First-principles data

crystal; case; theory; remark; energy with respect to 0.75 rock-salt SrO + 0.25 wurtzite BeO [meV per formula unit]
cell of 16 SrO formula units in the NaCl structure with 4 Be substituting for Sr; single quasirandom configuration, fully relaxed at zero pressure; HSE06 on r2SCAN+rVV10 geometries; not checked against measurements; 249.2